With DFT-PBEsol, we obtain for Co2B (I4/mcm) a formation energy from the elements of -0.3 eV/atom.